Calculated properties

Crystal; Symmetry; Method; Elastic constant (C11) [GPa]; Elastic constant (C12) [GPa]; Elastic constant (C44) [GPa]
Sm2Tc2O7; Fd-3m; DFT-r2SCAN; 318; 143; 106